First-principles data

1. ZnFe2(PO4)2 in C2/c: r²SCAN+U ⟨V_Bader⟩(Zn) 9.7 Å³, ⟨V_Bader⟩(Fe) 10.4 Å³, ⟨V_Bader⟩(P) 2.7 Å³, ⟨V_Bader⟩(O) 13.8 Å³
2. Hg3GeS2F6 in P-3m1, trigonal: r²SCAN+SOC valence-band spin splitting 0.00 meV, spin-splitting coefficient α_VB 0.00 eV Å, spin-orbit-induced spin splitting in the conduction band 0.00 meV, conduction-band spin-splitting coefficient α 0.00 eV Å